DFT results

Crystal & Symmetry & System & Method & Remark & Result & measured \\
\hline
Al$_2$Ga$_4$P$_3$As$_3$ & P1 & -2% uniaxial strain parallel to [010] & r2SCAN meta-GGA & - & average volume per atom 21.3 Å³ per atom & - \\
SnS$_2$ & - & sheet, in-plane ε$_{xx}$ = ε$_{yy}$ = +3% & DFT-LDA & - & electron affinity 5.55 eV & - \\
AgCu$_3$In$_2$ & Amm2 & biaxially strained by +2.4% in the (001) plane, cell otherwise fixed & GGA-PBEsol & doubtful & ΔE vs. the undeformed cell 11.30 meV per atom & - \\
WMo$_3$Co$_4$ & P$\bar{6}$m2 & - & GGA-PBE & - & net magnetization 0.24 Bohr magnetons per atom & - \\
InAlPSb & R3m & - & GGA-PBEsol & doubtful: the gap is so narrow that the bands may be crossed or inverted & calculated band gap 0.10 eV & - \\
ZrMoN$_2$ & P$\bar{6}$m2 & biaxial ε$_∥$ = -1%, (10$\bar{1}$0) plane & GGA-PBEsol & doubtful & mean Fermi speed 2.695 10⁵ m/s & - \\
CuAl3 & Pm-3m & - & MACE-MPA-0 (machine-learned potential) & - & heat of formation -0.03 eV atom⁻¹ & - \\
CuCrNbO$_4$ & C222$_1$ & - & PBE+U & - & net magnetization 0.00 Bohr magnetons per atom & - \\
Al2PAs & R3m & - & GGA-PBEsol & - & average volume per atom 21.7 Å³ per atom & - \\
Cd6S3SeTe2 & P3m1 & -1.5% uniaxial strain along [11-20] & PET-OMAD-S (machine-learned potential) & - & ΔE vs. the undeformed cell 0.826 meV per atom; uniaxial stress σ (positive in tension) -0.621 GPa & - \\
Mo3Re7 & P3m1 & at 7.5 GPa & SevenNet-l3i5 (machine-learned potential) & - & average volume per atom 15.1 Å³ per atom & - \\
TaNb$_2$W$_4$Al & P4/mmm & biaxial ε$_∥$ = +3.6%, (110) plane & GGA-PBE & - & average volume per atom 17.3 Å³ per atom & - \\
PdNi3 & P4/mmm & - & PW91 & - & average volume per atom 12.1 Å³ per atom & - \\
SnWO$_5$ & Cm & biaxially strained by +1.5% in the (001) plane, cell otherwise fixed & GGA-PBEsol & doubtful & harmonic mean of the directional hole effective masses 5.997 m_e & - \\
GaAl$_3$As$_4$ & R3m & - & LAK & doubtful: it includes the strain energy of another functional's geometry & heat of formation -0.55 eV atom⁻¹ & - \\
Ge$_2$Si & C2/m & - & AM05 & - & average volume per atom 22.0 Å³ per atom & - \\
Sn$_2$GeMgO$_4$ & - & sheet, uniaxial strain of +0.8% parallel to the shortest primitive vector & GGA-PBEsol & - & calculated direct band gap 2.509 eV & - \\
ScInGa$_2$O$_6$ & Cm & biaxially strained by +2% in the (001) plane, cell otherwise fixed & DFT-LDA & - & electron band mass 0.24 m_e & - \\
BaSrZr$_2$O$_6$ & P4/mmm & external pressure of 4.5 GPa & optB88-vdW & - & calculated band gap 3.37 eV & - \\
Sn2GeSi & Pmm2 & - & PBEsol+SOC & doubtful: it includes the strain energy of another functional's geometry & heat of formation 0.11 eV atom⁻¹ & - \\
Sc$_5$InAlN$_7$ & Cm & biaxially strained by -2.4% in the (001) plane, cell otherwise fixed & GGA-PBEsol & - & harmonic mean of the directional hole effective masses 0.550 m_e; ΔE vs. the undeformed cell 22.41 meV per atom; mean in-plane stress σ$_∥$ (positive = tensile) -14.03 GPa & - \\
MnPd$_2$ & Pnma & +1% uniaxial strain parallel to [001] & CHGNet 0.3.0 (machine-learned potential) & doubtful: it relaxed to a cell whose proportions differ from the given one's by over 8% & ΔE vs. the undeformed cell 0.226 meV per atom; uniaxial stress σ (positive in tension) 0.488 GPa & - \\
HfTiO$_4$ & Pmn2$_1$ & - & RPBE & - & calculated band gap 3.47 eV & HfTiO4 (orthorhombic, Pbcn): optical gap = 3.42 eV (film, as deposited, indirect allowed transition, XPS Hf:Ti 0.48:0.52, optical absorption) \\
YIn$_2$GaO$_6$ & R3 & - & PET-MAD-S 1.6 (machine-learned potential) & - & C$_{44}$ 66.27 GPa & - \\